First-principles data

Within ωB97M-V//ωB97X-D3(BJ), the gas-phase ligand exchange SiH2Br2 + BH3 → SiH3Br + BH2Br (remark: not checked against measurements) is found to have a H(TS) − H(separated reactants) at 298 K on the singlet (S = 0) surface of 40.2 kJ mol⁻¹. Within HSE06, Ca on Ga's site next to In on Ga's site in wurtzite GaN [P63mc] (charge 0, spin 1/2, about C1 symmetry, nucleus: Ga with 4 N at 1.92 to 1.95 Å, 1.95 Å from the atom with the most spin) is found to have a nuclear quadrupole coupling constant (NQCC) of gallium-69 of 21.0 MHz, an electric field gradient asymmetry parameter of 0.27, an atomic spin population (Voronoi partitioning) of -0.008 electrons, a s-orbital spin population in the atom's PAW sphere of -0.006 electrons, an atomic p spin population ρp (PAW sphere) of -0.012 electrons and an integrated d spin density inside the atomic PAW sphere of 0.008 electrons.